* low quartz (SiO2), pair made of substitutional B on the Si site and the H interstitial (B_Si–H_i): HSE06 (remark: B_Si–H_i(-2) is lower with its parts further apart; the host may rearrange around B_Si–H_i(-2)) metastable E(-1/-2) - E_VBM 5.94 eV, metastable E_CBM - E(-1/-2) 1.84 eV
* monoclinic CuBS2 (#4), (001) slab, outermost layer CuS, subsurface B, from the bulk band edges: r2SCAN E_vac − E_CBM 4.13 eV